{"compound": "tetragonal Pr₂BiVO₈", "space_group": "I4̄m2", "method": "r²SCAN", "formation energy per atom [eV per atom]": -2.58}
{"compound": "orthorhombic Ti₂Rh₅Al", "space_group": "Pbam", "method": "GGA-PBEsol", "formation energy per atom [eV per atom]": -0.86}
{"compound": "orthorhombic TaMo₂B₂", "space_group": "Cmmm", "method": "r²SCAN", "formation energy per atom [eV per atom]": -0.57}
{"compound": "orthorhombic RbAs", "space_group": "P2₁2₁2₁", "method": "r²SCAN+rVV10", "formation energy per atom [eV per atom]": -0.58}
{"compound": "monoclinic Ga₂Al₂TiO₈", "space_group": "C2/m", "method": "r²SCAN", "formation energy per atom [eV per atom]": -2.83}
{"compound": "rhombohedral Cd₁₂Zn₄TeSe₁₅", "space_group": "R3m", "method": "r²SCAN+rVV10", "formation energy per atom [eV per atom]": -0.73}
{"compound": "HfTi5C4", "space_group": "C2/m", "method": "GGA-PBEsol", "formation energy per atom [eV per atom]": -0.76}
{"compound": "trigonal cesium antimony bromide", "space_group": "P3̄m1", "method": "r²SCAN", "formation energy per atom [eV per atom]": -1.35}
{"compound": "trigonal ScAl₂Ge₂", "space_group": "P3̄m1", "method": "r²SCAN", "formation energy per atom [eV per atom]": -0.38}
{"compound": "cobalt aluminum oxide spinel", "method": "r²SCAN+U", "formation energy per atom [eV per atom]": -2.83, "experiment": "formation enthalpy -1948.9 kJ/mol (298 K)"}
{"compound": "HfCo4Ge2", "space_group": "P42/mnm", "method": "r²SCAN", "formation energy per atom [eV per atom]": -0.25}
{"compound": "monoclinic SrPt₂Al₃", "space_group": "C2/m", "method": "r²SCAN", "formation energy per atom [eV per atom]": -0.97}
{"compound": "tetragonal La₅In₃", "space_group": "I4/mcm", "method": "r²SCAN+rVV10", "formation energy per atom [eV per atom]": -0.54}
{"compound": "tetragonal zirconium silicon sulfide (ZrSiS)", "space_group": "P4/nmm", "method": "r²SCAN+rVV10", "formation energy per atom [eV per atom]": -1.40}
{"compound": "K16Na16(TeSeO2)(TeO3)15", "space_group": "P1", "method": "r²SCAN", "formation energy per atom [eV per atom]": -1.57}
{"compound": "monoclinic ScTi₂N₃", "space_group": "C2/m", "method": "r²SCAN", "formation energy per atom [eV per atom]": -2.02}
{"compound": "cubic Hf₄NiRh", "space_group": "F4̄3m", "method": "r²SCAN", "formation energy per atom [eV per atom]": -0.49}
{"compound": "kanonaite (MnAlSiO₅)", "method": "r²SCAN+U", "formation energy per atom [eV per atom]": -2.88}
{"compound": "Ba15MgO4F24", "space_group": "Cm", "method": "PBE0", "formation energy per atom [eV per atom]": -3.74}
{"compound": "trigonal cesium arsenic bromide (Cs₃As₂Br₉)", "space_group": "P3̄m1", "method": "r²SCANh", "formation energy per atom [eV per atom]": -1.24}
{"compound": "trigonal PbTiTeO₆", "space_group": "P3̄1c", "method": "r²SCAN", "formation energy per atom [eV per atom]": -1.93}
{"compound": "NiIrGe2", "space_group": "Pmn21", "method": "r²SCAN", "formation energy per atom [eV per atom]": -0.34}
{"compound": "monoclinic KMgAsO₄", "space_group": "Pc", "method": "r²SCAN", "formation energy per atom [eV per atom]": -2.12}
{"compound": "rhombohedral Tm₆NpO₁₂", "space_group": "R3̄", "method": "r²SCAN", "formation energy per atom [eV per atom]": -3.88}